| Formula | System | Theory | Remark | Free-surface segregation energy from an interstitial site in bulk CuAl2 (negative if bound) (solute on the TaN fracture surface) [eV] |
|---|---|---|---|---|
| interstitial F at the coincidence interface of Al-terminated θ-CuAl2(001) with N-terminated WC-type TaN(0001) | one solute atom per 1.08 nm², matched at 3:15 surface cells, rotated by 15°, TaN strained by 0.1% and -3.7% | r²SCAN | not checked against measurements; an idealized interface, with no sites tried inside the TaN; it's nearly two separate defects in one place; the fracture surfaces are metastable; the host has moments that may be an artifact; the conductor would break within itself first | -2.36 |